SnS (P63mc)
functional: DFT-LDA
density of states within about 0.2 eV of the Fermi energy: 0.086 states/eV per atom